DFT results

Compound	Symmetry	Case	Functional	Formation energy ΔE_f with the Fermi level at the center of the bandgap [eV]
K2ZrB2O6	R-3m	N_O, in the growth regime where the defect forms most readily	r2SCAN with HSE06 band edges	1.81
BaSi4O9	P321	Tb_Ba, in the growth regime where the defect forms most readily	r2SCAN with HSE06 band edges	1.74